Computed values

Q: What does transition-state theory on optB88-vdW//r2SCAN+rVV10 give for the reaction O-H* + Hf(NMe2)4 → O-Hf(NMe2)3* + HNMe2 (Hf(NMe2)4 = tetrakis(dimethylamido)hafnium) at a full inhibitor layer of trimethoxy(propyl)silane (bound by Si(nPr)(OMe)3 + H* → SiC5H13O2* + CH4O; 2.0 per nm²) on amorphous WO3 with 4.1 OH/nm² (model of the native oxide on W) (1.46 nm² cell, gas at 10 Pa) (remark: not checked against measurements; from a constrained structure, not a true saddle; its electronic state is in doubt; one patch of a glass that a learned potential made; with estimated vibrations)?
A: The log10 of the net rate per site in s⁻¹ at 150 °C, for this reaction in the absence of competing ones is -10.3, the log10 of the net rate per site in s⁻¹ at 250 °C, for this reaction in the absence of competing ones is -9.3 and the log10 of the net rate per site in s⁻¹ at 350 °C, for this reaction in the absence of competing ones is -8.7.